DFT results

Pca2_1 Hf0.5Zr0.5O2 (100) slab in vacuum (6 cation layers), polar axis c, Hf and Zr in alternate planes, at +3% biaxial strain, bare by r²SCAN on r²SCAN+rVV10 geometries (remark: not checked against measurements; it may have no barrier to the lower form; only metastable) => vacuum level difference between the polar faces (positive minus negative) -0.43 eV
Pca2_1 ZrO2 (011) slab in vacuum (8 cation layers), polar axis c, with 1 × (O replaced by N on the positive face and O replaced by F on the negative face) per 38 Å² cell by r²SCAN+rVV10 (remark: not checked against measurements) => vacuum level difference between the polar faces (positive minus negative) -0.20 eV